At the r2SCAN+rVV10 level, the band of the Si-O stretch of OH bonded to Si (mixed with the bend of OH bonded to Si; motion of the slab's own bonds; 5 modes per cell) at the reacting site before the step O-H* + Hf(NEt2)4 → O-Hf(NEt2)3* + HNEt2 on (101) surface of α-cristobalite SiO<sub>2</sub> with 4.9 Q³ silanols/nm² (computational cell 1.6 nm² in area) (remark: not checked against measurements) shows an IR intensity per cell from the dynamic dipole normal to the surface of 370 km/mol.